{"compound": "NiBi2", "space_group": "C2/m", "system": "+2.4% uniaxial strain along [001]", "method": "PBEsol", "lowest zone-center optical phonon frequency (negative if imaginary) [1/cm]": 51.73}
{"compound": "HHgCl3", "space_group": "P-1", "system": "at 3 GPa", "method": "r2SCAN+D3(BJ)", "lowest zone-center optical phonon frequency (negative if imaginary) [1/cm]": 21.98}